{"compound": "LaCl3(10-10)", "system": "top La atom (originally bonded to 8 Cl) carrying 3 CH3COO (the surface has 3 Cl fewer), 1.96 nm² cell", "method": "r2SCAN+rVV10", "Bader charge of the La atom [e]": 2.22, "total Bader charge of the ligands [e]": -2.21, "outward displacement of the La atom [Å]": -0.01, "length of the La atom's shortest bond to the surface [Å]": 2.91, "number of the La atom's remaining bonds to the surface": 5}
{"compound": "zircon (ZrSiO4)", "system": "Zr-site La (La_Zr)", "method": "DFT-r2SCAN", "Bader charge of the La atom (defect charge -1) [e]": 2.22}